DFT results

Within r²SCAN, CaPdAg [Imma] is found to have a field gradient Vzz (Ca) of -0.28 ×10²¹ V/m², a field gradient's asymmetry (Ca) of 0.94, a quadrupole coupling size (Ca) of 0.275 MHz, a highest NQR line (Ca) of 0.053 MHz, a field gradient Vzz (Pd) of -10.9 ×10²¹ V/m² and a field gradient's asymmetry (Pd) of 0.10.

Within r²SCAN, intermetallic Y₂Al₃Sn₄ [Cmce] is found to have a field gradient Vzz (Y) of -2.56 ×10²¹ V/m² and a field gradient's asymmetry (Y) of 0.43.